First-principles data

ordered Ba₀.₅Ca₀.₅TiO₃ (C2/c, #15) was studied in hybrid DFT (HSE06), where its ΔHf equals -3.24 eV per atom.
NaGdGe₃₈Se₈S₃₂ (P1̄, #2) was studied in DFT (r2SCAN), where its ΔHf equals -0.24 eV per atom.
ZrTiNb₂N₅ (Cm, #8) was studied in DFT (r2SCAN), where its ΔHf equals -1.47 eV per atom.
Within r2SCAN+U+rVV10, Cu2O (Cmme) is found to have a ΔHf of -0.53 eV per atom. When Cu2O (Pn-3m) is measured, the formation enthalpy is -169 kJ/mol (298 K).
Ti36N43 (R3) was studied in DFT (r2SCAN), where its ΔHf equals -1.77 eV per atom.
Cs₂TiSi₂Te₆ (C2/m, #12) was studied in r2SCAN+rVV10, where its ΔHf equals -0.69 eV per atom.
Within r2SCAN+rVV10, CsCrSe (P4/nmm, #129) is found to have a ΔHf of -0.76 eV per atom.
Zr2TeO6 (P21/c) was studied in DFT (r2SCAN), where its ΔHf equals -2.83 eV per atom.